Computed values

crystal; symmetry; system; functional; result
Pb2 Se1 Te1; No. 12; (010) slab, film thickness 11.1 Å; PBEsol; ionization potential 4.6 eV
InSbTe4; C2/m; (010) surface, 8.6 Å film; HSE06; electron work function 5.0 eV